{"formula": "LiCuSi", "sg": "Pnma", "case": "wavelength: 532, thickness: 10", "xc": "DFT-PBEsol", "532 nm reflectivity contrast between light polarizations [points]": 12}